Calculated properties

| crystal | case | functional | remark | nuclear quadrupole coupling constant C_Q of ²H [MHz] | electric-field-gradient (EFG) asymmetry η |
|---|---|---|---|---|---|
| a-GaZnO (Ga:Zn = 1:2) | H atom (neighbours Ga at 1.59 Å (which has 3 O), Zn at 1.74 Å (3 O); nearest O at 2.35 and 2.52 Å) at interstitial H (charge -1; as H on metal; nearest metals Ga at 1.6 Å, Zn at 1.7 Å, Zn at 2.8 Å, Ga at 3.1 Å and Zn at 3.4 Å) | LAK on r2SCAN geometries | such values missed their lab check, which had only other elements; a learned potential made the glass; usually not the lowest form at this charge; includes a lasting rearrangement of the glass | 0.075 | 0.41 |
| amorphous In-Ga-Zn oxide (In:Ga:Zn = 2:3:1) | H atom (of a hydroxyl; nearest O at 0.971 and 2.47 Å; its O has Zn at 2.23 Å (which has 5 O), Ga at 2.32 Å (5 O), In at 2.39 Å (6 O), In at 2.45 Å (6 O)) at an O vacancy holding two H (charge +2; as one H on metal and a hydroxyl; the missing O was bonded to 1 In and 2 Ga; nearest metals Ga at 1.9 Å, In at 2.1 Å, Ga at 2.5 Å, In at 3.1 Å and Ga at 3.5 Å) | LAK on r2SCAN geometries | such values missed their lab check, which had only other elements; a learned potential made the glass | 0.287 | 0.01 |